DFT results

Within r²SCAN, tetragonal Mn3Nb4Ge in #139 is found to have a modulus of rigidity of 50 GPa and a Young's modulus E of 134 GPa.
Cu3O4 in P21 was studied in r2SCAN+U, where its D_calc equals 6.00 g/cc and its energy above the convex hull of competing phases equals 78 meV/atom.
cubic calcium scandium silicate in #230 was studied in r²SCAN, where its bulk elastic modulus equals 144 GPa.
Co12Ni10GeB6 in Fm-3m was studied in r²SCAN, where its magnetic moment per atom equals 0.75 μB per atom.
orthorhombic Te2SO7 in #31 was studied in an optimally tuned hybrid (PBE-based), where its tuned short-range exact-exchange admixture equals 23.8 % and its spread Ω of the Wannier function used in the optimal tuning equals 0.93 Å².
Within r²SCAN, tetragonal Zn2Os2Mn4C in #123 is found to have a formation enthalpy of 0.00 eV per atom.
beta-vanadium(V) oxide in #11 was studied in a learned potential, on slabs that it relaxed and DFT didn't, where its area-weighted surface energy of the Wulff shape (MLIP-relaxed slabs, no DFT relaxation) equals 0.39 J/m2, its fractional contribution of the dominant facet family to the Wulff surface area, using MLFF-relaxed rather than DFT-relaxed slabs equals 51 %, its equilibrium crystal shape (ECS) flatness (slabs relaxed by ML potential, not DFT) equals 2.02, its Wulff shape elongation (MLIP-relaxed slabs, no DFT relaxation) equals 1.71 and its Wulff shape sphericity (MLIP-relaxed slabs, no DFT relaxation) equals 0.77.
Within r2SCAN+U, orthorhombic CoLi5O4 in #41 is found to have a V/N of 9.5 Å³/atom.
monoclinic ZnRb5GeBr3 in #15 was studied in r²SCAN, where its formation enthalpy equals -1.21 eV per atom.
Within r²SCAN, ZrNb2O5 in R-3 (remark: the magnetic order is undecided) is found to have a magnetic moment per atom of 0.03 μB per atom.
NbVS6 in Pm was studied in r2SCAN+rVV10, where its bulk elastic modulus equals 45 GPa.
Within r²SCAN, BaCuTeF in P4/nmm is found to have a formation enthalpy of -2.14 eV per atom.
BiNiO2F in Imma was studied in r2SCAN+rVV10, where its magnetic moment per atom equals 0.00 μB per atom.
rhombohedral SrSi9 in #166 was studied in r²SCAN, where its magnetic moment per atom equals 0.00 μB per atom.
rhombohedral IrAlO3 in #160 was studied in r²SCAN, where its calculated smallest direct band-gap energy Eg,dir equals 2.60 eV.
TaMoFe4 in P63mc was studied in r²SCAN, where its maximum local magnetic moment equals 2.67 μB, its magnetisation μ0M equals 1.50 T, its unsigned degree of spin polarisation at EF equals 10 % and its magnetic energy difference ΔE = E_other − EFM (lowest-energy other order) equals 38 meV per magnetic atom.